At the r2SCAN meta-GGA level, orthorhombic AsNbO$_{4}$ (space group Cmmm, no. 65) shows an electron effective mass m* of 0.21 m₀. At the GFN1-xTB (tight binding) level, GeSi2N4 (space group Pm) (+4.5% shear strain between [010] and [100]) shows an electron effective mass m* of 0.87 m₀. According to DFT (PBEsol), trigonal CsRbZrF$_{6}$ (space group P$\bar{3}$m1, no. 164) (-0.75% uniaxial deformation along [1$\bar{1}$00]) (remark: doubtful: the result may have an error that comes from the set-up or the analysis) has an electron effective mass m* of 4.27 m₀. At the LAK level, ZnTiO3 (space group C2/m) shows an electron effective mass m* of 1.39 m₀. At the DFT (PBEsol) level, ScInGaBN4 (space group P2/m) shows an electron effective mass m* of 0.32 m₀. According to r2SCAN meta-GGA, a sheet of Sb2SeTe2 (+1.2% biaxial strain in its plane) has an electron effective mass m* of 0.11 m₀. At the DFT (PBEsol) level, tetragonal SrAl$_{2}$HfO$_{6}$ (space group P4/mmm, no. 123) shows an electron effective mass m* of 0.55 m₀. At the DFT (PBE) level, CaCl2-type CaBr$_{2}$ (space group Pnnm, no. 58) ([010] axis strained by +1%, remaining dimensions unchanged) shows an electron effective mass m* of 0.80 m₀.